First-principles data

thermal atomic layer deposition of ruthenium on Ru(0001) with Ru(C6H6)(CHD) as precursor and O2 as co-reactant, doses: 10 Pa for 2 s then 100 Pa for 10 s, with 5 s purges, chd: 1,3-cyclohexadiene; a mean-field microkinetic model on optB88-vdW//rev-vdW-DF2 (worse than guessing on published processes) (remark: this model missed its lab check; depends on steps whose barriers are unknown; the model has no sink for the precursor's carbon, so any that stays limits growth; self-limited growth); net Ru deposition per ALD cycle at 400 °C 2.5 atoms/nm²
RuSi deposition on (110)-oriented, Ru/Si-terminated CsCl-type RuSi by thermal ALD with RuCl4 dosed before SiH3CH3, doses: 10 Pa for 2 s then 100 Pa for 10 s, with 5 s purges; a mean-field microkinetic model on RPBE//rev-vdW-DF2 (worse than guessing on published processes) (remark: this model missed its lab check; growth from the precursor alone may be false; saturation is unsure, as dense layers rebuild the surface; self-limited growth, off the film's composition, with solid C favoured; the amount may depend on the film's assumed reach); net Ru deposition per ALD cycle at 400 °C 6.8 atoms/nm²; net Si deposition per ALD cycle at 400 °C 10 atoms/nm²